DFT results

TiVO4 (P-421m) by PBEsol -> density of states within about 0.4 eV of the Fermi level 0.393 states/eV per atom, spin polarisation near the Fermi level 80.75 %, largest spin moment on one atom 0.721 μB
InGaNAs (Pm), (001) biaxial strain, ε = +1% by PBEsol -> density of states within about 0.4 eV of the Fermi level 0.110 states/eV per atom
PbSi2Ge3 (C222) by LDA -> density of states within about 0.4 eV of the Fermi level 0.094 states/eV per atom
LaMnSi (P4/nmm), spin-unpolarized by PBEsol -> density of states within about 0.4 eV of the Fermi level 1.304 states/eV per atom, energy relative to the ferromagnetic start 102.3 meV per Mn atom
Ta2Nb2V3N7 (C2/m), (001) biaxial strain, ε = +2.4% by optB88-vdW -> density of states within about 0.4 eV of the Fermi level 0.591 states/eV per atom
Ni9Al2Ge (P4/mmm), (100) biaxial strain, ε = +1.5% by PBEsol (remark: doubtful) -> density of states within about 0.4 eV of the Fermi level 0.785 states/eV per atom, spin polarisation near the Fermi level -21.89 %
Hf6C5 (C2/m), same cell size and shape as Nb6C5 by PBE -> density of states within about 0.4 eV of the Fermi level 0.209 states/eV per atom
Na4Pd3AuPb4 (C222) by r2SCAN -> density of states within about 0.4 eV of the Fermi level 0.344 states/eV per atom
HfWN2 (P-6), (0001) biaxial strain, ε = +0.75% by r2SCAN -> density of states within about 0.4 eV of the Fermi level 0.148 states/eV per atom, energy relative to the unstrained cell 2.430 meV/atom, mean in-plane stress, positive in tension 4.845 GPa
Te2SeO9 (P-3m1) by PBE+D3(BJ) (remark: doubtful) -> density of states within about 0.4 eV of the Fermi level 0.375 states/eV per atom
TaWMo2N4 (P3m1), +1% uniaxial strain along [0001] by PBEsol -> density of states within about 0.4 eV of the Fermi level 0.416 states/eV per atom, energy relative to the unstrained cell 2.246 meV/atom, uniaxial stress, positive in tension 7.284 GPa
TaWMoP3 (P-6m2), P-6m2-ordered, unlike-pair fraction 0% by PBEsol -> density of states within about 0.4 eV of the Fermi level 0.374 states/eV per atom, energy relative to the P3m1 order -10.12 meV/atom
tantalum dioxide (Pa-3) by r2SCAN -> density of states within about 0.4 eV of the Fermi level 0.722 states/eV per atom
simple cubic Ge (Pm-3m) by AM05+SOC -> density of states within about 0.4 eV of the Fermi level 0.482 states/eV per atom
CdSn5O6 (Pmm2), (001) biaxial strain, ε = -4.5% by r2SCAN+rVV10 -> density of states within about 0.4 eV of the Fermi level 0.118 states/eV per atom
W4GaS8 (F-43m), +0.75% biaxial strain in the (001) plane by PBEsol (remark: doubtful: the average over energy may be far from the value at the Fermi level itself, and can even change the other way) -> density of states within about 0.4 eV of the Fermi level 0.374 states/eV per atom
WTi2VS8 (Cmm2), under biaxial strain of +3.6% in the (001) plane, other dimensions fixed by PBEsol -> density of states within about 0.4 eV of the Fermi level 0.608 states/eV per atom, energy relative to the unstrained cell 33.34 meV/atom, mean in-plane stress, positive in tension 7.448 GPa
tantalum monosulfide (Pnma), same cell size and shape as VS by revPBE -> density of states within about 0.4 eV of the Fermi level 0.468 states/eV per atom
Ga2AlN2P (P3m1), +1.5% biaxial strain in the (0001) plane, other dimensions held by r2SCAN -> density of states within about 0.4 eV of the Fermi level 0.047 states/eV per atom, energy relative to the unstrained cell 6.266 meV/atom, mean in-plane stress, positive in tension 4.697 GPa
Ba3TaTi2O9 (P4/mmm) by PBEsol -> density of states within about 0.4 eV of the Fermi level 0.196 states/eV per atom, largest spin moment on one atom 0.001 μB
NbTi3O8 (C2/m), (001) biaxial strain, ε = +1.2% by PBEsol (remark: doubtful) -> density of states within about 0.4 eV of the Fermi level 0.361 states/eV per atom
ZrVSe4 (Pc), (001) biaxial strain, ε = +1.6% by LAK -> density of states within about 0.4 eV of the Fermi level 0.260 states/eV per atom, spin polarisation near the Fermi level 69.07 %, largest spin moment on one atom 1.589 μB
Hf3Ni2Si3 (Cmcm), under biaxial strain of +1.5% in the (001) plane, other dimensions fixed by optB88-vdW -> density of states within about 0.4 eV of the Fermi level 0.475 states/eV per atom
MnCuAlSn (P4mm), (001) biaxial strain, ε = +3.6% by PBE -> density of states within about 0.4 eV of the Fermi level 0.641 states/eV per atom, largest spin moment on one atom 2.468 μB
Be12V (I4/mmm), +1% biaxial strain in the (001) plane by revTPSS -> density of states within about 0.4 eV of the Fermi level 0.219 states/eV per atom, spin polarisation near the Fermi level 0.42 %, largest spin moment on one atom 0.479 μB
HfZr3Cr2N6 (P-3m1), same cell size and shape as HfZr3Mo2N6 by r2SCAN (remark: doubtful) -> density of states within about 0.4 eV of the Fermi level 0.710 states/eV per atom
MnFeNi2 (Pmmm), (010) biaxial strain, ε = +0.75% by PBEsol -> density of states within about 0.4 eV of the Fermi level 0.952 states/eV per atom, largest spin moment on one atom 2.887 μB, energy relative to the unstrained cell 0.873 meV/atom, mean in-plane stress, positive in tension 1.765 GPa
TeMoO6 (P21/m), same cell size and shape as WMoO6 by rev-vdW-DF2 (remark: doubtful) -> density of states within about 0.4 eV of the Fermi level 0.153 states/eV per atom
LiZn (I41/amd) by PBEsol -> density of states within about 0.4 eV of the Fermi level 0.306 states/eV per atom
W3AlC2 (P63/mmc), -1.6% uniaxial strain along [0001] by PBEsol -> density of states within about 0.4 eV of the Fermi level 0.637 states/eV per atom, energy relative to the unstrained cell 2.892 meV/atom, uniaxial stress, positive in tension -4.769 GPa
NbMo2TaS8 (P-6m2), 2 GPa by r2SCAN+D3(BJ) (remark: doubtful) -> density of states within about 0.4 eV of the Fermi level 0.329 states/eV per atom
Hf2CN (P4/mmm) by LDA (VWN) -> density of states within about 0.4 eV of the Fermi level 0.228 states/eV per atom